Computed values

Within r2SCAN+D3(BJ), monoclinic MoWRe$_2$S$_4$Te$_4$ (#8) is found to have an atomic volume of 21.6 Å³/atom.
The (10-10) surface of MgCN2 (R-3m) (6.6 Å film) was studied in PBEsol, where its surface energy equals 1.46 J m⁻².
A neutral vacancy on the B sublattice (v$_{\mathrm{B}}$) in hexagonal CaVB$_4$ (#191) (24-atom simulation cell, with respect to the elemental phases) was studied in r2SCAN, where its E$_f$ equals 2.90 eV.
Within r2SCAN+SOC, monoclinic AuAlSeS (#8) is found to have an enthalpy of mixing ΔH$_{mix}$ from the R$\bar{3}$m end members AuAlS$_2$ and AuAlSe$_2$ of 6.484 meV per atom.
Within r2SCAN, orthorhombic Be$_2$Zr (#65) is found to have a calculated band gap of 0.00 eV.
Within HSEsol, the (11-20) surface of RbNiBr3 (P63/mmc) (7.2 Å film) (remark: not the ground state) is found to have a calculated band gap of 3.38 eV.
Within PBEsol, a (100) slab of monoclinic Co$_2$Pt$_5$Ni$_3$ (#12) (8.1 Å thick) is found to have a net magnetic moment μ of 0.80 μB per atom.
A (010) slab of monoclinic TaNbMoP$_3$ (#8) (4.9 Å thick) was studied in r2SCAN, where its calculated band gap equals 0.00 eV.
In substituting for Sn in hexagonal Mn3Sn (P63/mmc) (1 in 6) was studied in r2SCAN (remark: doubtful: the cell may not be fully relaxed), where its D(E) averaged from about 0.4 eV below to about 0.4 eV above E$_F$ equals 0.743 states/eV per atom, its spin polarisation near the Fermi level equals -44.95 %, its net spin magnetisation per cell equals 65.24 μB and its largest atomic spin magnetic moment equals 3.735 μB.
Within HSE06, a thin film exposing the (001) face of CrAl$_{12}$ (thickness t ≈ 8 Å) is found to have a spin polarisation near the Fermi level of 31.08 % and a largest atomic spin magnetic moment of 2.954 μB.
Within HSE06, Nb-site Ti (TiNb) in tetragonal NbW$_5$Mo$_2$ (#139) (1 out of 4) is found to have an energy of substitution of -0.18 eV.
orthorhombic MgZrSc$_5$Sn (#38) was studied in HSE06, where its E$_f$ equals -0.21 eV atom⁻¹.
Within AM05, Ge substituting for O (next to 2 Si) in Bi2Si3O9 (P63/m) (1 in 18) is found to have a calculated width of the largest electronic gap close to E$_F$ of 1.407 eV and a calculated energy gap between occupied and unoccupied states of 1.407 eV.
monoclinic Ni$_6$Cu$_4$AlGa (#12) was studied in HISS (remark: doubtful: it includes the strain energy of another functional's geometry), where its enthalpy of mixing ΔH$_{mix}$ from the P$\bar{3}$m1 end members Ni$_3$Cu$_2$Ga and Ni$_3$Cu$_2$Al equals -0.086 meV per atom.
Within EAM (force field), the (11-20) surface of Co2Al5 (R-3m) (5.5 Å film) is found to have a surface energy of 1.28 J m⁻².
Within HSE06, a (10$\bar{1}$0) slab of trigonal LiRhSe$_2$ (#164) (16.3 Å thick) is found to have a conduction band minimum below the vacuum level of 5.01 eV.
Within PBEsol, PtPdNi6 (Pmm2) is found to have a D(E) averaged from about 0.4 eV below to about 0.4 eV above E$_F$ of 1.614 states/eV per atom, a spin polarisation near the Fermi level of -62.42 % and a largest atomic spin magnetic moment of 0.711 μB.
Neutral Co on the Hf site (CoHf) in cubic HfCo$_5$ (#216) (24-atom supercell, Co-rich conditions) was studied in r2SCAN, where its E$_f$ equals 1.14 eV.
A (11$\bar{2}$0) slab of trigonal SrTa$_2$O$_6$ (#162) (5.3 Å thick) was studied in r2SCAN, where its ionization energy equals 6.93 eV.
Neutral Mg on the La site (MgLa) in rhombohedral MgLa$_2$GeO$_6$ (#148) (calculated in a cell of 30 atoms) was studied in SCAN+rVV10, where its net spin magnetisation per cell equals 1 μB and its largest atomic spin magnetic moment equals 0.123 μB.
orthorhombic Hf$_2$ScRh$_2$In$_3$ (#40) was studied in PET-OMat-S (machine-learned potential), where its arithmetic mean of the Voigt and Reuss shear moduli equals 51.81 GPa, its E$_{VRH}$ equals 134.1 GPa, its highest Γ-point phonon frequency of the simulation cell equals 234.2 cm-1, its enthalpy of mixing ΔH$_{mix}$ from the P$\bar{6}$2m end members Hf$_3$Rh$_2$In$_3$ and Sc$_3$Rh$_2$In$_3$ equals -9.387 meV per atom, its VRH Poisson's ratio equals 0.294 and its longitudinal sound velocity v$_l$ (polycrystalline) equals 4.234 km/s.
Within SevenNet-l3i5 (machine-learned potential), trigonal CuMo$_7$N$_8$ (#156) (small pair separation) is found to have an energy change ΔE on forming the pair from isolated defects of 0.454 eV.
Al-site Ga (GaAl) in orthorhombic In$_5$Al (#69) (1 out of 4) was studied in PET-MAD-S 1.6 (machine-learned potential) (remark: doubtful), where its energy of substitution equals -0.10 eV.
A neutral vacancy on the Sc sublattice (VSc) (next to 1 Al, 7 Mg and 6 Sc) in orthorhombic Mg$_5$Sc$_6$Al (#65) (calculated in a cell of 36 atoms) was studied in HSE12s, where its D(E) averaged from about 0.4 eV below to about 0.4 eV above E$_F$ equals 0.752 states/eV per atom.